At the DFT-r2SCAN level, tetragonal ordered CaGa₀.₅Al₃.₅ (space group P4mm, no. 99) shows a Ca-3d N(E_F) per eV per Ca atom of 0.23, a Ga-4s N(E_F) per eV per Ga atom of 0.091, a Ga-4p N(E_F) per eV per Ga atom of 0.24 and an Al-3p N(E_F) per eV per Al atom of 0.19.
At the DFT-HSE06 level, rhombohedral cesium cadmium scandium fluoride Cs₂Cd₃ScF₁₂ (space group R-3m, no. 166) shows a largest unsigned sphere-projected magnetic moment among fluorine sites of 0.13 μ_B.
According to DFT-r2SCAN, tetragonal intermetallic TiFeGa₅ (space group P4/mmm, no. 123) has a maximum integrated spin magnetization within an atomic sphere of 1.79 μ_B.
According to r2SCAN+U+rVV10, triclinic rubidium thallium manganese iodide RbTl₂MnI₆ (space group P1, no. 1) has a μ_Mn of 4.54 μ_B.
According to DFT-r2SCAN, Ca2HgAsP (space group Cmc21) has a hole effective mass along the a axis of 0.18 m0, a m_h* along b of 0.94 m0 and a c-axis hole mass m_h,c of 1.4 m0.
According to r2SCAN+U, triclinic Ni₂CoTi₃(PO₄)₆ (space group P1, no. 1) has an electron band mass of 26.00 m0.
At the DFT-HSE06 level, trigonal barium rhodium vanadium oxide BaRhV₂O₈ (space group P-3, no. 147) shows a largest unsigned sphere-projected magnetic moment among rhodium sites of 0.57 μ_B.
At the r2SCAN+rVV10 level, C7H2NBr2Cl (space group P21/m) shows a 4p-projected electron count per Br site in the occupied bands of 4.9, a centroid of the occupied Br 4p PDOS (E_VBM = 0) of -2.12 eV, a 3p-projected electron count per Cl site in the occupied bands of 5.0 and a centroid of the occupied Cl 3p PDOS (E_VBM = 0) of -3.15 eV.